Crystal, Space group, System, expt., Method, Remark, γ_surf [J m⁻²]
MgZnO2, R-3m, "(10-10) surface, 3.5 Å film", -, GGA-PBE, -, 1.40
Ta2GeTe(010) surface, Imm2, 3.6 Å thick film, -, PET-OMat-S (machine-learned potential), -, 1.34
Co2B, I4/mcm, "(101) surface, 8.1 Å film", -, revPBE, doubtful: it includes the strain energy of another functional's geometry, 2.49
pyrite-type CuS2(001) surface, -, 8.7 Å thick film, -, GGA-PBE, -, 0.19
hcp Gd, P63/mmc, "(0001) surface, 8.5 Å film", -, PET-OMat-S (machine-learned potential), -, 0.56
hafnium titanium carbide Hf2TiC3, I4/mmm, "(110) facet, 9.1 Å thick film", -, GGA-PBEsol, -, 1.87
FeAl, Pm-3m, "(110) surface, 10.3 Å film", -, CHGNet 0.3.0 (machine-learned potential), -, 1.26
Nb3CN2, P-6m2, "(11-20) surface, 4.5 Å film", -, SevenNet-l3i5 (machine-learned potential), -, 2.72
hexagonal GaP(10-10) surface, -, 16.6 Å thick film, "GaP (zinc-blende, F-43m): surface energy = 1.9 J/m² ((110) face)", PBE+D3, doubtful: it includes the strain energy of another functional's geometry, 0.86
Ru-Cu-Al compound RuCu2Al6, P-3m1, "(10-10) facet, 14.1 Å thick film", -, PET-MAD-S 1.6 (machine-learned potential), -, 1.65
copper telluride CuTe, Fm-3m, "(110) facet, 7.6 Å thick film", -, LDA, doubtful: it includes the strain energy of another functional's geometry, 0.80
alpha-quartz GeO2(0001) surface, -, 7.7 Å thick film, -, GGA-PBE, -, 0.82